Calculated properties

Within r²SCAN, a F interstitial in monoclinic HfO2 (q = -1) (remark: such values missed their lab check, which had only other elements; the frozen core may make Hf's shifts 10 to 20% too large) is found to have a Hf 4f binding energy shift relative to defect-free bulk in the initial-state approximation (single atom 2.1 Å from the defect centre) of -0.16 eV, a Hf 4f binding energy shift relative to defect-free bulk in the initial-state approximation (single atom 2.3 Å from the defect centre) of -0.03 eV, a Hf 4f binding energy shift relative to defect-free bulk in the initial-state approximation (single atom 2.5 Å from the defect centre) of 0.15 eV, a Hf 4f binding energy shift relative to defect-free bulk in the initial-state approximation (single atom 3.0 Å from the defect centre) of -0.17 eV, a Hf 4f binding energy shift relative to defect-free bulk in the initial-state approximation (single atom 3.1 Å from the defect centre) of -0.11 eV and a Hf 4f binding energy shift relative to defect-free bulk in the initial-state approximation (single atom 3.3 Å from the defect centre) of -0.23 eV.
A defect pair of an Al atom occupying a Zr lattice site and a Si atom occupying a Hf lattice site in HfO4Zr [#7] (defect with net charge -1 in the polar orthorhombic polymorph, (001) planes occupied alternately by hafnium and zirconium) was studied in r²SCAN (remark: such values missed their lab check, which had only other elements), where its Hf 4f binding energy shift relative to defect-free bulk in the initial-state approximation (single atom 3.0 Å from the defect centre) equals -0.51 eV, its Zr 3d binding energy shift relative to defect-free bulk in the initial-state approximation (single atom 4.2 Å from the defect centre) equals -0.44 eV and its Hf 4f binding energy shift relative to defect-free bulk in the initial-state approximation (single atom 5.3 Å from the defect centre) equals -0.16 eV.